Within HSE06 hybrid DFT, Cs2Rb2KCuSb2 (space group R-3m, #166) (+1% (10-10) biaxial strain) is found to have a theoretical minimum direct band gap of 1.384 eV, a strain energy Es of 0.712 meV atom⁻¹ and a mean in-plane stress σ∥ (positive = tensile) of 0.253 GPa.

Within MS1, Zr2PdSi2 (space group Immm, #71) (uniaxial [010] strain of +1%) is found to have an electronic density of states near the Fermi level (within about 0.2 eV) of 0.564 states/eV per atom, a strain energy Es of 1.059 meV atom⁻¹ and a stress along the uniaxial loading direction (positive for tension) of 2.066 GPa.

Measurements on CdO (Fm-3m) find an optical gap of 2.1 eV (mostly optical gaps, may exceed electronic gap). CdO (space group P3m1) was studied in HSE06 hybrid DFT, where its theoretical energy band gap equals 1.06 eV.

Within MACE-MPA-0 (machine-learned potential), Ti2NbMoSi4 (space group Pmmm) is found to have a lowest optical phonon frequency at Γ (imaginary shown as negative) of -69.11 cm^-1.